Calculated properties

Crystal, Space group, Functional, Plasma frequency [eV], Rms Fermi velocity [×10⁵ m/s], Resistivity times mean free path [×10⁻¹⁶ Ω m²], Lowest plasma frequency [eV], Highest plasma frequency [eV], Resistivity times mean free path along best axis [×10⁻¹⁶ Ω m²]
tetragonal Sr2MgIr4Ga3, "P-4m2, #115", DFT (r2SCAN), 3.29, 5.21, 25.8, 2.66, 3.57, 21.9
orthorhombic Ca2MgRu2, "Immm, #71", DFT (r2SCAN), 4.84, 7.83, 17.6, 2.37, 7.55, 7.83
Y3CoRh, P21/m, DFT (r2SCAN), 1.66, 1.90, 36.8, 1.58, 1.74, 35.1
orthorhombic RhPd5In2, "Pbam, #55", DFT (r2SCAN), 3.78, 3.12, 12.2, 3.45, 4.04, 10.2
La4SBr5, C2/m, r²SCAN+rVV10, 1.70, 3.69, 79.0, 0.42, 2.78, 35.0
monoclinic Mn2RhS6, "C2/m, #12", r²SCAN+rVV10, 1.72, 2.29, 41.7, 1.00, 2.41, 22.8
SrGa3Al4, P4/mmm, DFT (r2SCAN), 4.67, 9.83, 24.7, 2.16, 5.52, 18.7
orthorhombic Na2Tl, "C222_1, #20", DFT (r2SCAN), 1.03, 3.18, 163, 0.92, 1.15, 146
tetragonal Zr4CoSi, "I422, #97", DFT (r2SCAN), 1.59, 1.71, 38.5, 1.35, 1.98, 27.1
Mg5PtAg4, P4/mmm, DFT (r2SCAN), 7.46, 11.4, 10.4, 7.26, 7.56, 9.77
FePd2Au2, I4/mmm, DFT (r2SCAN), 5.15, 6.38, 13.1, 5.14, 5.15, 12.9
La2AuIn2, C2/m, DFT (r2SCAN), 2.35, 2.85, 27.8, 1.70, 2.99, 19.0